First-principles data

formula & symmetry & system & method & remark & ¹⁷⁷Hf HFC principal value A$_{ii}$ (lowest in magnitude) [MHz] & principal component of A(¹⁷⁷Hf) with the second-largest magnitude [MHz] & principal component of A(¹⁷⁷Hf) with the largest absolute value [MHz] \\
\hline
hafnium(IV) oxide & Pca2$_{1}$ & nearest-neighbor $\mathrm{La_{Hf}}$–$\mathrm{Ta_{Hf}}$ pair, charge +1, spin 1/2, about C1 symmetry, nucleus: Hf with 7 O at 2.03 to 2.28 Å, 4.0 Å from the atom with the most spin & HSE & a lower, rearranged state exists; the electron may be partly the host's own; the isotropic part lacks core polarization & 8.54 & 8.77 & 23.6 \\
hafnium zirconate & Pc & nearest-neighbor $\mathrm{N_{O}}$–$\mathrm{N_{O}}$ pair, polar orthorhombic phase, Hf and Zr in alternate (001) planes, charge -1, spin 1/2, on the O site with 2 Hf and 1 Zr at a mean 2.11 Å and the O site with 2 Hf and 2 Zr at a mean 2.19 Å, about C1 symmetry, nucleus: Hf with 6 O at 2.04 to 2.25 Å and 1 N at 2.17 Å, 2.17 Å from the atom with the most spin & HSE & this charge is never the stable one; the isotropic part lacks core polarization & -17.5 & -18.5 & -19.9 \\